DFT results

1. attack of HF$_{2}$⁻ on Si(OH)$_{3}$-CH$_{2}$SiH$_{3}$ (a cluster representing SiC or SiCO) with Si–C cleavage in water, 2 additional explicit water molecules, 1 M etchant, associative mechanism: LC-ωPBE-D3(BJ)/SMD//B3LYP-D4 (remark: this method missed its lab check) Gibbs free energy of the reactant complex relative to the separated reactants at 25 °C 10.4 kJ/mol, Gibbs free energy of the first transition state (Si-F bond formation) relative to the separated reactants at 25 °C 59.1 kJ/mol, ΔG(separated reactants → intermediate adduct) at 25 °C 38.2 kJ/mol, ΔG of TS2 vs. separated reactants (Si–C cleavage + H transfer, 25 °C) 165.0 kJ/mol, ΔG of the product complex vs. separated reactants (25 °C) -74.2 kJ/mol
2. reaction in water in which HO$_{2}$⁻ oxidizes the Si-H bond of SiH(GeH$_{3}$)F-H (a molecular model of SiGe), stepwise oxidative pathway, 1 M etchant, 3 added explicit waters: DLPNO-CCSD(T)/CBS//B3LYP-D4 plus ωB97M-V/SMD solvation (remark: this method missed its lab check) Gibbs free energy of the reactant complex relative to the separated reactants at 25 °C 22.3 kJ/mol, ΔG(separated reactants → intermediate adduct) at 25 °C -31.6 kJ/mol, G$_{rel}$ of TS2 (H–O formation + Si–H scission + O–O scission + H transfer, 25 °C, zero at isolated reactants) 22.0 kJ/mol, ΔG of the product complex vs. separated reactants (25 °C) -472.9 kJ/mol
3. Si–O bond cleavage in the silicon oxynitride cluster model Si(NH$_{2}$)$_{2}$(OH)-OSiH$_{3}$ by F⁻ in aqueous solution, 3 additional explicit water molecules, 1 M etchant, associative mechanism: ωB97M-V/SMD//B3LYP-D4 (remark: this method missed its lab check) Gibbs free energy of the reactant complex relative to the separated reactants at 25 °C 26.1 kJ/mol, Gibbs free energy of the first transition state (Si-F bond formation) relative to the separated reactants at 25 °C 56.4 kJ/mol, ΔG(separated reactants → intermediate adduct) at 25 °C 29.3 kJ/mol, G$_{rel}$(TS2) at 25 °C (Si–O bond rupture, isolated reactants = 0) 67.7 kJ/mol, ΔG of the product complex vs. separated reactants (25 °C) 15.4 kJ/mol
4. hydrolytic cleavage of the indium–phosphorus bond of the InP model compound In(OH)$_{2}$(H$_{2}$O)-PH$_{2}$ by H2O in an aqueous medium, hydrolysis pathway, in pure water, 2 extra water molecules treated explicitly: PBE0-D3(BJ)/SMD//B3LYP-D4 (remark: this method missed its lab check; includes the metal's uptake of water; the metal may hold too few waters) Gibbs free energy of the reactant complex relative to the separated reactants at 25 °C -10.7 kJ/mol, free energy of activation for step 1 (hydrogen transfer) relative to the separate reactants at 25 °C 72.6 kJ/mol, ΔG(separated reactants → intermediate) at 25 °C (bond intact, no new groups on the metal other than aqua ligands) 35.9 kJ/mol, G$_{rel}$(TS2) at 25 °C (In–P bond rupture, isolated reactants = 0) 49.5 kJ/mol, ΔG of the product complex vs. separated reactants (25 °C) 45.7 kJ/mol
5. aqueous-phase H$_{2}$O$_{2}$ oxidation of the Si-H bond in SiH$_{2}$F-H, stepwise oxidative pathway, 1 M etchant, 3 added explicit waters: ωB97M-V/C-PCM//B3LYP-D4 (remark: this method missed its lab check) Gibbs free energy of the reactant complex relative to the separated reactants at 25 °C 25.2 kJ/mol, ΔG of the first intermediate (adduct) vs. separated reactants at 25 °C 16.6 kJ/mol, G$_{rel}$ of the 2nd TS (2 H transfers, T = 25 °C, zero at isolated reactants) 56.1 kJ/mol, Gibbs free energy of the second intermediate (adduct) relative to the separated reactants at 25 °C 44.7 kJ/mol, Gibbs energy of the third transition state relative to the separated reactants (Si-O forms, H-O forms, Si-H breaks and O-O breaks, 25 °C) 101.4 kJ/mol, ΔG of the product complex vs. separated reactants (25 °C) -431.4 kJ/mol
6. Ge-H scission by OH⁻ (aq., Ge(SiH$_{3}$)$_{2}$F-H cluster for SiGe), 3 additional explicit water molecules, 1 M etchant, associative mechanism: LC-ωPBE-D3(BJ)/SMD//B3LYP-D4 (remark: this method missed its lab check) Gibbs free energy of the reactant complex relative to the separated reactants at 25 °C 34.3 kJ/mol, ΔG(separated reactants → intermediate adduct) at 25 °C -5.6 kJ/mol, Gibbs energy ΔG of the second TS (germanium–hydrogen bond cleavage and 2 hydrogen transfers) relative to the separate reactants at 25 °C 98.6 kJ/mol, ΔG of the product complex vs. separated reactants (25 °C) -13.0 kJ/mol
7. cleavage of the Ga–Sb bond by HCl in water for the GaCl$_{2}$(H$_{2}$O)-SbH$_{2}$ cluster model of GaSb, with 3 extra waters treated explicitly, 1 mol L⁻¹ preassembled etchant, metal first coordinates the incoming group: LC-ωPBE-D3(BJ)/SMD//B3LYP-D4 (remark: this method missed its lab check; includes the metal's uptake of water; the metal may hold too few waters) Gibbs free energy of the reactant complex relative to the separated reactants at 25 °C 5.9 kJ/mol, free energy of TS1 (forming Ga-Cl, breaking Ga-O) relative to isolated reactants at 25 °C 38.7 kJ/mol, Gibbs energy change at 25 °C from the separated reactants to the first intermediate (bond uncleaved, metal bearing a new group other than water) -14.7 kJ/mol, TS2 free energy referenced to the free reactants (H-transfer step, T = 25 °C) 40.1 kJ/mol, free energy of intermediate 2, with the bond unbroken and a new non-aqua ligand on the metal centre, relative to the isolated reactants at 25 °C 7.3 kJ/mol, free energy of the third transition state (Ga-Sb bond breaking) with respect to the isolated reactants at 25 °C 34.9 kJ/mol
8. aqueous cleavage of the Si-N bond of Si(NH2)3-N(SiH3)2 (a cluster model of silicon nitride) by HO2⁻ (keeping its O-O bond), 3 additional explicit water molecules, 1 M etchant, associative mechanism: ωB97M-V/C-PCM//B3LYP-D4 (remark: this method missed its lab check) Gibbs free energy of the reactant complex relative to the separated reactants at 25 °C 28.5 kJ/mol, Gibbs free energy of the first transition state (Si-O bond formation) relative to the separated reactants at 25 °C 42.5 kJ/mol, ΔG(separated reactants → intermediate adduct) at 25 °C 34.8 kJ/mol, ΔG(separated reactants → TS2) for Si–N bond cleavage with transfer of hydrogen at 25 °C 75.6 kJ/mol, ΔG of the product complex vs. separated reactants (25 °C) -14.6 kJ/mol